Formula  System  Method  Energy of substitution [eV]
6H-RuBaO3  substitutional Cu on the Ru site (Cu_Ru) (site 2 of 2), site fraction 1/6  MACE-MPA-0 (machine-learned potential)  0.77